First-principles data

compound; space group; method; shear modulus [GPa]; Young's modulus [GPa]; Poisson's ratio σ; ρ_calc [g/cc]; incompressibility K [GPa]; universal anisotropy factor A_U; experimental value
bismuth fluoride; Pnma; DFT (r2SCAN); 37.9; 95.5; 0.26; 8.32; 65.1; 0.61; BiF3 (cubic, Fm-3m): density = 8.3 g/cm³ (298 K)
BiAuCl6; P-1; r2SCAN+rVV10; 9.5; 24.4; 0.29; 4.86; 15.5; 2.3; -
Co3AlSi5; C2/c; DFT (r2SCAN); 62.8; 169; 0.34; 4.94; 181; 0.41; -
CuMnFeS4; P4122; DFT (r2SCAN); 39.3; 102; 0.30; 4.21; 86.9; 0.15; -